[r2SCAN] LaGaSn2 [P4/mmm]: unscreened Drude ħω_p = 5.53 eV, lowest unscreened intraband plasma energy over electric-field directions = 4.52 eV, energy of the lowest-lying plasmon = 13.43 eV, LSPR quality factor −ε′/ε″ (λ = 633 nm) = 0.81, fraction of incident sunlight absorbed by an opaque specimen = 26 %, T_lum (film thickness 10 nm) = 20 %
[r2SCAN+U] MnCr2VO8 [Cmmm]: unscreened Drude ħω_p = 1.79 eV, lowest unscreened intraband plasma energy over electric-field directions = 1.49 eV, energy of the lowest-lying plasmon = 11.54 eV, fraction of incident sunlight absorbed by an opaque specimen = 72 %, T_lum (film thickness 10 nm) = 66 %, spectral width of the hyperbolic regime = 0.00 eV
[r2SCAN] Hf4PN3 [P63/mmc]: unscreened Drude ħω_p = 2.89 eV, energy of the lowest-lying plasmon = 19.31 eV, LSPR quality factor −ε′/ε″ (λ = 633 nm) = 0.43, fraction of incident sunlight absorbed by an opaque specimen = 32 %, T_lum (film thickness 10 nm) = 22 %, spectral width of the hyperbolic regime = 0.00 eV
[r2SCAN] LaMgZnIn2 [I-4m2]: unscreened Drude ħω_p = 3.70 eV, lowest unscreened intraband plasma energy over electric-field directions = 2.85 eV, energy of the lowest-lying plasmon = 11.74 eV, fraction of incident sunlight absorbed by an opaque specimen = 42 %, T_lum (film thickness 10 nm) = 21 %, spectral width of the hyperbolic regime = 0.00 eV
[r2SCAN] ScCu2Ge2 [I4/mmm]: unscreened Drude ħω_p = 4.33 eV, lowest unscreened intraband plasma energy over electric-field directions = 3.87 eV, energy of the lowest-lying plasmon = 16.53 eV, LSPR quality factor −ε′/ε″ (λ = 633 nm) = 0.06, fraction of incident sunlight absorbed by an opaque specimen = 44 %, T_lum (film thickness 10 nm) = 25 %
[r2SCAN] Ca2Rh3Bi [R-3m]: unscreened Drude ħω_p = 3.56 eV, lowest unscreened intraband plasma energy over electric-field directions = 3.12 eV, energy of the lowest-lying plasmon = 9.24 eV, LSPR quality factor −ε′/ε″ (λ = 633 nm) = 0.70, fraction of incident sunlight absorbed by an opaque specimen = 38 %, T_lum (film thickness 10 nm) = 34 %
[r2SCAN+rVV10] Co2SbTe2 [P63/mmc]: unscreened Drude ħω_p = 3.93 eV, lowest unscreened intraband plasma energy over electric-field directions = 2.24 eV, energy of the lowest-lying plasmon = 6.69 eV, LSPR quality factor −ε′/ε″ (λ = 633 nm) = 0.02, fraction of incident sunlight absorbed by an opaque specimen = 45 %, T_lum (film thickness 10 nm) = 31 %
[r2SCAN] TiTa2B6 [P6/mmm]: unscreened Drude ħω_p = 7.64 eV, lowest unscreened intraband plasma energy over electric-field directions = 7.54 eV, energy of the lowest-lying plasmon = 23.60 eV, LSPR quality factor −ε′/ε″ (λ = 633 nm) = 0.60, fraction of incident sunlight absorbed by an opaque specimen = 31 %, T_lum (film thickness 10 nm) = 30 %
[r2SCAN] WMoC2 [Imm2]: unscreened Drude ħω_p = 1.66 eV, lowest unscreened intraband plasma energy over electric-field directions = 1.08 eV, fraction of incident sunlight absorbed by an opaque specimen = 50 %, T_lum (film thickness 10 nm) = 23 %, spectral width of the hyperbolic regime = 0.00 eV, mean imaginary part of the interband dielectric function from 800 to 2500 nm = 20
[r2SCAN] CaRu2Al9 [P6/mmm]: unscreened Drude ħω_p = 2.84 eV, lowest unscreened intraband plasma energy over electric-field directions = 2.20 eV, energy of the lowest-lying plasmon = 16.52 eV, fraction of incident sunlight absorbed by an opaque specimen = 47 %, T_lum (film thickness 10 nm) = 13 %, spectral width of the hyperbolic regime = 0.00 eV
[r2SCAN] Ir2Si [Pnma]: unscreened Drude ħω_p = 3.25 eV, lowest unscreened intraband plasma energy over electric-field directions = 2.89 eV, fraction of incident sunlight absorbed by an opaque specimen = 44 %, T_lum (film thickness 10 nm) = 19 %, spectral width of the hyperbolic regime = 0.00 eV, mean imaginary part of the interband dielectric function from 800 to 2500 nm = 36
[r2SCAN] LaMg2Rh2 [I4/mmm]: unscreened Drude ħω_p = 4.18 eV, lowest unscreened intraband plasma energy over electric-field directions = 3.59 eV, energy of the lowest-lying plasmon = 9.75 eV, LSPR quality factor −ε′/ε″ (λ = 633 nm) = 0.06, fraction of incident sunlight absorbed by an opaque specimen = 41 %, T_lum (film thickness 10 nm) = 23 %
[r2SCAN] PaPu2Zn6 [R-3m]: unscreened Drude ħω_p = 3.02 eV, lowest unscreened intraband plasma energy over electric-field directions = 2.55 eV, energy of the lowest-lying plasmon = 14.07 eV, LSPR quality factor −ε′/ε″ (λ = 633 nm) = 0.10, fraction of incident sunlight absorbed by an opaque specimen = 38 %, T_lum (film thickness 10 nm) = 15 %
[r2SCAN] Ca2YAu2 [P4/mbm]: unscreened Drude ħω_p = 2.73 eV, lowest unscreened intraband plasma energy over electric-field directions = 2.40 eV, energy of the lowest-lying plasmon = 3.91 eV, width of the transparent region above the plasmon frequency = 0.00 eV, LSPR quality factor −ε′/ε″ (λ = 633 nm) = 0.78, fraction of incident sunlight absorbed by an opaque specimen = 35 %
[r2SCAN] TiNb3Ga4 [Pmn21]: unscreened Drude ħω_p = 2.82 eV, lowest unscreened intraband plasma energy over electric-field directions = 2.77 eV, energy of the lowest-lying plasmon = 18.02 eV, fraction of incident sunlight absorbed by an opaque specimen = 42 %, T_lum (film thickness 10 nm) = 20 %, spectral width of the hyperbolic regime = 0.00 eV
[r2SCAN] ordered NiSb0.5As1.5 [Pm]: unscreened Drude ħω_p = 4.18 eV, lowest unscreened intraband plasma energy over electric-field directions = 3.55 eV, energy of the lowest-lying plasmon = 19.39 eV, fraction of incident sunlight absorbed by an opaque specimen = 42 %, T_lum (film thickness 10 nm) = 13 %, spectral width of the hyperbolic regime = 0.00 eV
[r2SCAN] YAg2Zn [Cmcm]: unscreened Drude ħω_p = 5.03 eV, lowest unscreened intraband plasma energy over electric-field directions = 4.81 eV, energy of the lowest-lying plasmon = 10.55 eV, LSPR quality factor −ε′/ε″ (λ = 633 nm) = 1.2, fraction of incident sunlight absorbed by an opaque specimen = 28 %, T_lum (film thickness 10 nm) = 41 %
[r2SCAN] Hf2WPd [P4/mmm]: unscreened Drude ħω_p = 4.96 eV, lowest unscreened intraband plasma energy over electric-field directions = 4.12 eV, energy of the lowest-lying plasmon = 13.36 eV, fraction of incident sunlight absorbed by an opaque specimen = 41 %, T_lum (film thickness 10 nm) = 20 %, spectral width of the hyperbolic regime = 0.00 eV
[r2SCAN] SrMg3Zn2 [C2/m]: unscreened Drude ħω_p = 4.84 eV, lowest unscreened intraband plasma energy over electric-field directions = 3.96 eV, energy of the lowest-lying plasmon = 10.62 eV, LSPR quality factor −ε′/ε″ (λ = 633 nm) = 0.96, fraction of incident sunlight absorbed by an opaque specimen = 25 %, T_lum (film thickness 10 nm) = 29 %
[r2SCAN+rVV10] Tl3YSn2Se6 [C2/m]: unscreened Drude ħω_p = 2.08 eV, lowest unscreened intraband plasma energy over electric-field directions = 1.75 eV, energy of the lowest-lying plasmon = 15.05 eV, fraction of incident sunlight absorbed by an opaque specimen = 66 %, T_lum (film thickness 10 nm) = 43 %, spectral width of the hyperbolic regime = 0.00 eV
[r2SCAN] ScPtIn2 [Cmcm]: unscreened Drude ħω_p = 3.83 eV, lowest unscreened intraband plasma energy over electric-field directions = 3.55 eV, energy of the lowest-lying plasmon = 12.63 eV, LSPR quality factor −ε′/ε″ (λ = 633 nm) = 0.03, fraction of incident sunlight absorbed by an opaque specimen = 43 %, T_lum (film thickness 10 nm) = 24 %
[r2SCAN] BaCo2Ga3Al6 [P6/mmm]: unscreened Drude ħω_p = 3.34 eV, lowest unscreened intraband plasma energy over electric-field directions = 2.81 eV, energy of the lowest-lying plasmon = 13.43 eV, LSPR quality factor −ε′/ε″ (λ = 633 nm) = 0.02, fraction of incident sunlight absorbed by an opaque specimen = 44 %, T_lum (film thickness 10 nm) = 19 %
[r2SCAN] MgTiCoPt [F-43m]: unscreened Drude ħω_p = 3.50 eV, energy of the lowest-lying plasmon = 14.19 eV, fraction of incident sunlight absorbed by an opaque specimen = 46 %, T_lum (film thickness 10 nm) = 16 %, mean imaginary part of the interband dielectric function from 800 to 2500 nm = 22
[r2SCAN] Ru4AlSi3 [I4/mmm]: unscreened Drude ħω_p = 6.19 eV, lowest unscreened intraband plasma energy over electric-field directions = 6.05 eV, energy of the lowest-lying plasmon = 1.52 eV, width of the transparent region above the plasmon frequency = 0.00 eV, fraction of incident sunlight absorbed by an opaque specimen = 48 %, T_lum (film thickness 10 nm) = 39 %
[r2SCAN] Pd4AgB [Immm]: unscreened Drude ħω_p = 4.20 eV, lowest unscreened intraband plasma energy over electric-field directions = 4.10 eV, LSPR quality factor −ε′/ε″ (λ = 633 nm) = 0.40, fraction of incident sunlight absorbed by an opaque specimen = 34 %, T_lum (film thickness 10 nm) = 24 %, spectral width of the hyperbolic regime = 0.00 eV
[r2SCAN] Sr2PtAg [Amm2]: unscreened Drude ħω_p = 3.98 eV, lowest unscreened intraband plasma energy over electric-field directions = 3.17 eV, energy of the lowest-lying plasmon = 1.08 eV, width of the transparent region above the plasmon frequency = 0.00 eV, LSPR quality factor −ε′/ε″ (λ = 633 nm) = 0.27, fraction of incident sunlight absorbed by an opaque specimen = 51 %
[r2SCAN] Zr6IrZn [R-3]: unscreened Drude ħω_p = 3.28 eV, energy of the lowest-lying plasmon = 15.93 eV, LSPR quality factor −ε′/ε″ (λ = 633 nm) = 0.24, fraction of incident sunlight absorbed by an opaque specimen = 36 %, T_lum (film thickness 10 nm) = 19 %, spectral width of the hyperbolic regime = 0.00 eV
[r2SCAN] filled skutterudite YOs4P12: unscreened Drude ħω_p = 1.69 eV, energy of the lowest-lying plasmon = 22.40 eV, fraction of incident sunlight absorbed by an opaque specimen = 60 %, T_lum (film thickness 10 nm) = 30 %, mean imaginary part of the interband dielectric function from 800 to 2500 nm = 7.5
[r2SCAN] ScB2C [Pbam]: unscreened Drude ħω_p = 4.12 eV, lowest unscreened intraband plasma energy over electric-field directions = 3.30 eV, energy of the lowest-lying plasmon = 18.44 eV, fraction of incident sunlight absorbed by an opaque specimen = 53 %, T_lum (film thickness 10 nm) = 48 %, spectral width of the hyperbolic regime = 0.00 eV
[r2SCAN] Rh3GaB [P63/mmc]: unscreened Drude ħω_p = 4.22 eV, lowest unscreened intraband plasma energy over electric-field directions = 4.01 eV, energy of the lowest-lying plasmon = 16.64 eV, LSPR quality factor −ε′/ε″ (λ = 633 nm) = 0.18, fraction of incident sunlight absorbed by an opaque specimen = 40 %, T_lum (film thickness 10 nm) = 21 %
[r2SCAN] TiTaMn2 [P4/mmm]: unscreened Drude ħω_p = 5.48 eV, energy of the lowest-lying plasmon = 16.62 eV, fraction of incident sunlight absorbed by an opaque specimen = 44 %, T_lum (film thickness 10 nm) = 14 %, spectral width of the hyperbolic regime = 0.00 eV, mean imaginary part of the interband dielectric function from 800 to 2500 nm = 18
[r2SCAN] NbMo3Ga2C2 [P3m1]: unscreened Drude ħω_p = 4.62 eV, lowest unscreened intraband plasma energy over electric-field directions = 2.50 eV, energy of the lowest-lying plasmon = 22.22 eV, fraction of incident sunlight absorbed by an opaque specimen = 43 %, T_lum (film thickness 10 nm) = 29 %, spectral width of the hyperbolic regime = 0.00 eV